Computed values

Task: estimate the ωB97X-D3(BJ) result for the gas-phase ligand exchange SiH2I2 + Zn(C2H5)2 → SiHI2CH2CH3 + ZnH(C2H5).
Answer: reacting Si-H bond length in reactant 1 1.48 Å, Mayer bond order (MBO) of the reactive Si–H bond in the first reactant 0.94, Hirshfeld atomic charge on silicon in reactant 1 0.24 e, second reactant's reacting Zn–C bond length 1.96 Å, MBO(Zn–C) for the reacting bond in the second reactant 0.97 and zinc partial charge in reactant 2 (Hirshfeld scheme) 0.48 e

Task: estimate the B3LYP-D4/C-PCM result for the first transition state in the aqueous cleavage of the Si-H bond of SiH(GeH3)F-H (a cluster model of SiGe) by water (3 further explicit waters, in pure water, associative path; at this point: Si-O forms and 2 H transfers).
Answer: Si–H_LG distance (LG: leaving group) 1.490 Å, imaginary-mode frequency νi (magnitude) 340 cm^-1, silicon–oxygen separation along the forming bond 1.884 Å and forming bond–leaving group bond angle 90 degrees